Crystal & Symmetry & System & Method & Result & experiment \\
\hline
Ta3NbW2Ru2 & Pmm2 & - & LDA & electronic density of states near the Fermi level (within about 0.2 eV) 0.473 states/eV per atom & - \\
orthorhombic CoFe & Pnma, orthorhombic & - & r2SCAN & electronic density of states near the Fermi level (within about 0.2 eV) 0.616 states/eV per atom; spin polarization ratio near the Fermi energy -59.01 %; largest on-site spin moment 2.973 Bohr magnetons & CoFe (Pm-3m): ordered moment 2.9 μB (for Fe) \\
Sc2NiVO6 & R3 & - & r2SCAN & electronic density of states near the Fermi level (within about 0.2 eV) 0.424 states/eV per atom; spin polarization ratio near the Fermi energy 100 % & - \\
orthorhombic Zr3NiO & Cmcm, orthorhombic & -0.5% uniaxial strain along [100] & r2SCAN & electronic density of states near the Fermi level (within about 0.2 eV) 0.661 states/eV per atom; elastic strain energy 0.309 meV/atom; uniaxial tensile stress (negative in compression) -1.142 GPa & - \\
orthorhombic In3S4 & Cmmm, orthorhombic & - & LDA & electronic density of states near the Fermi level (within about 0.2 eV) 0.132 states/eV per atom; Hill-averaged shear modulus G_H 35.14 GPa; Hill Young's modulus E_H 88.02 GPa; Voigt-Reuss-Hill Poisson ratio ν_VRH 0.253; longitudinal sound velocity v_l (polycrystalline) 4.562 km s⁻¹; transverse wave speed c_T in a polycrystalline solid 2.625 km s⁻¹ & - \\
orthorhombic Ta2WCo5 & Pmmm, orthorhombic & at 12 GPa & PBEsol & electronic density of states near the Fermi level (within about 0.2 eV) 0.914 states/eV per atom & - \\
Nb2CoRu3 & Cmmm & - & mBEEF & electronic density of states near the Fermi level (within about 0.2 eV) 0.832 states/eV per atom & - \\
Ir3PtCu2 & P4mm & - & PBEsol & electronic density of states near the Fermi level (within about 0.2 eV) 1.000 states/eV per atom & - \\